Computed values

Q: What does DFT-LDA give for the neutral Cu interstitial in YLa3O6 (space group P3m1, No. 156) (30-site supercell, all Δμ = 0 relative to the elemental phases) (remark: doubtful: it includes the strain energy of another functional's geometry)?
A: The E_form is 3.38 eV.

Task: estimate the DFT (PBEsol) result for a neutral Cl vacancy in Ag2ClBr (space group R-3m) (under -1.5% of biaxial strain in the (0001) plane ({111} on the underlying cubic axes), 28-atom cell, from the pure elements) (remark: doubtful: it includes the strain energy of another functional's geometry).
Answer: E_form 3.21 eV

Task: estimate the DFT (PBE) result for a neutral vacancy on the Mg sublattice in wurtzite magnesium telluride (supercell of 36 atoms, under tellurium-rich conditions).
Answer: E_form 2.21 eV

Task: estimate the DFT (PBEsol) result for a neutral vacancy on the Co sublattice (site 2 of 3) in Al9Co7 (space group Pm-3m, No. 221) (supercell of 32 atoms, under cobalt-rich conditions).
Answer: E_form 1.35 eV

Task: estimate the r2SCAN+D3(BJ) result for a neutral vacancy on the S sublattice (site 4 of 4) in Mo3NbS8 (space group Pmm2, No. 25) (24-site supercell, all Δμ = 0 relative to the elemental phases).
Answer: E_form 3.52 eV

Q: What does MACE-MPA-0 (machine-learned potential) give for a neutral Sn antisite on the Si site (next to 1 Ge and 3 Sn) in ordered Sn0.375Ge0.375Si0.25 (space group P3m1, No. 156) (32-site supercell, all Δμ = 0 relative to the elemental phases)?
A: The E_form is 0.09 eV.

Q: What does SevenNet-0 (machine-learned potential) give for a neutral vacancy on the F sublattice (next to 4 Ba) in tetragonal barium tetrafluorostannate (24-site supercell, all Δμ = 0 relative to the elemental phases) (remark: doubtful: it includes the strain energy of another functional's geometry)?
A: The E_form is 4.91 eV.

Q: What does SevenNet-l3i5 (machine-learned potential) give for a neutral O interstitial in Y2TaNbO8 (space group C2) (24-atom cell, from the pure elements)?
A: The E_form is 1.96 eV.